RuCuAl (F-43m, No. 216) was studied in DFT (PBE), where its lowest optical phonon frequency at Γ (imaginary shown as negative) equals 181.1 cm-1.